DFT results

We ran an optimally tuned hybrid on rhombohedral Al2Si5C5N2 (R3m) and found that its calculated band gap is 1.9 eV.